First-principles data

r2SCAN run on TiSi3C4(10-10) surface (P3m1) (remark: may be polar) finished: surface energy = 2.59 J/m2
r2SCAN run on NaTiWCo2As3(10-13) surface (P3m1), spin-paired calculation (remark: may be polar) finished: surface energy = 1.47 J/m2